Calculated properties

Aluminum incorporated on the silicon sublattice paired with aluminum incorporated on the silicon sublattice (Al_Si–Al_Si) in low quartz (SiO2) (lowest-energy configuration for each charge state) was studied in HSEsol (remark: not checked against measurements), where its V_rel (q = 0) equals 25.1 Å3, its slope of the defect formation energy versus biaxial strain in the (001) plane (tensile positive) for charge state 0 equals -136 meV/%, its lowest slope of formation energy vs. tensile strain among defect orientations, uniaxial stress along [100], charge 0 equals -86 meV/% and its rate of change of the formation energy with uniaxial-stress tensile strain along [100], q = 0, highest value over orientations equals -18 meV/%.
Within HSE, tin incorporated on the gallium sublattice paired with a gallium vacancy (Sn_Ga–V_Ga) in GaAs (spin magnetic moments of 1 and 0 μB in charge states -1 and -2, respectively) (remark: from an extrapolated curve; such barriers missed their lab check, and real ones can be far lower) is found to have a classical e⁻ capture barrier (CCD curve crossing, q_initial = -1) of 0.27 eV, an activation barrier for capture of an electron at charge -1, Marcus model of 0.62 eV and a Marcus hole-capture barrier, q = -2 of 0.14 eV.
Within r2SCAN+rVV10, the reaction In-O + HBr → In-Br + H-O of one molecule with one In-O bond in amorphous-phase InGaZnO4 (for cleavage of one typical In–O bond of length 2.08 Å, In center bound to 6 O, departing O bound to 2 Ga and 2 In, angles at O of 104°, 122° and 131° to the bond) (remark: this method missed its lab check on reaction energies; a learned potential made the glass; other bonds change too; the search is unsure in glasses with a metal; the molecule falls apart with no barrier; the attacked bond doesn't fully break) is found to have a ΔG_rxn (25 °C, each gas at 1 bar) of 2.10 eV, a ΔG_rxn (400 °C, each gas at 1 bar) of 2.71 eV and a ΔG_rxn (900 °C, each gas at 1 bar) of 3.52 eV.
Sc on Hf's site in HfO2 [Pca21] (charge 0, spin 1/2, about C1 symmetry, nucleus: O with 3 Hf at 2.03 to 2.21 Å, 2.59 Å from the atom with the most spin) was studied in DD-PBE0 on HSE06 geometries (remark: a lower, rearranged state exists; the electron may be partly the host's own), where its Fermi contact hyperfine coupling a_iso of ¹⁷O equals -12.3 MHz, its axial component of the ¹⁷O hyperfine tensor, (A∥ − A_iso)/2 equals -14.6 MHz, its oxygen-17 quadrupole coupling constant (QCC) equals 2.08 MHz and its net unpaired spin inside the atomic Voronoi polyhedron equals 0.084 electrons.
a slab model of the monoclinic Hf0.5Zr0.5O2 (011) surface (P21/c, free-standing, 8 cation layers) (alternating Hf and Zr planes, 1 HF adsorbed per 38 Å² cell on each surface) was studied in r2SCAN+rVV10 (remark: not checked against measurements; sensitive to the arrangement of H), where its mean bond length of F bound to 1 cation (at the face with the higher vacuum level) equals 1.93 Å, its mean Bader charge of F bound to 1 cation (at the face with the higher vacuum level) equals -0.72 e, its average metal–oxygen bond distance for O bonded to 3 cations on the side with the higher vacuum level equals 2.11 Å, its mean Bader charge qB of oxygen with 3 cation neighbours at the face where the vacuum level is higher equals -1.31 e, its average bond length d of OH with 2 cation neighbors on the higher-vacuum-level side equals 2.19 Å and its mean net charge per OH from Bader analysis (bound to 2 cations, higher-vacuum-level face) equals -0.67 e.
Within rev-vdW-DF2, Co(Me-amd)2 adsorbed on Co/Si-terminated CoSi(100) precovered with 2.6 Me-amd per nm² (1.56 nm² cell, Me-amd: N,N'-dimethylacetamidinate) (remark: the surface itself rearranges; the layer rearranges into a higher form than its reference, and a lower one may exist) is found to have a largest C-C bond length inside the adsorbate of 1.52 Å.
Interstitial Pt in wurtzite CdSe [P63mc] was studied in DD-RSH-CAM (remark: a lower state may be missing; spin-orbit coupling matters here, and is left out; less sure for a partly filled d or f shell; this method missed its lab check), where its E(+/2+) - E_VBM equals 0.60 eV, its E_CBM - E(+/2+) equals 1.51 eV, its E(0/+) - E_VBM equals 0.88 eV and its E_CBM - E(0/+) equals 1.23 eV.
Iron incorporated on the gallium sublattice paired with a hydrogen interstitial defect (Fe_Ga–H_i) in β-Ga2O3 [C2/m] (6-fold O-coordinated Ga site, mean distance 2.00 Å, total magnetic moment 4 μB for q = +2 and 5 μB for q = +1) was studied in HSE (remark: the pair isn't bound at some charges; the host also self-traps holes; such energies were too low in their lab check), where its Franck-Condon photoionization energy for hole release from charge +2 equals 1.55 eV.
An ordered monolayer of the amine C6H7N (R-NH2 → RNH2*, R = phenyl) on bare Ru(10-10) (4.36 molecules per nm², 2 per cell) was studied in rev-vdW-DF2 (remark: this kind of calculation missed its lab check; such tilts were far too large), where its average chain tilt angle with respect to the surface normal equals 29 °.
Within rev-vdW-DF2//r2SCAN+rVV10, the removal of one surface atom as SiF4(g) on 4H-SiC(0001) with one H on each top Si atom, after adsorbing 6.1 HF per nm² (surface area of 0.98 nm² per cell) (remark: not checked against measurements; a rebuilt layer, which a real surface needn't reach; an upper bound; on the hexagonally stacked one of this polytype's two terraces) is found to have a lowest-energy removal cost among the sites examined, any ligands taken off the surface of 2.79 eV.
An O atom (bonded to 3 In and 1 Zn at 2.03 to 2.24 Å) in a-In–Ga–Zn–O with cation ratio In:Ga:Zn = 3:1:1 (undefected host, quenched structure no. 7) was studied in HSE06 on r2SCAN geometries (remark: such values missed their lab check; a learned potential made the glass), where its NQCC C_Q for ¹⁷O equals 2.35 MHz.
The reaction N (adatom) + Si (top layer) → N (top layer) + Si (adatom) (an adatom's exchange into the top layer) on clean Si(001)-2×1, strained by −1.5% in its plane (2.29 nm² cell) was studied in RPBE//r2SCAN+rVV10 (remark: not checked against measurements; may be too high, as neighbouring dimers tilt alike at a saddle), where its energy barrier from a local minimum to a saddle point, largest along the path equals 0.92 eV and its ΔE‡_rev, largest rise from a minimum to a saddle equals 0.53 eV.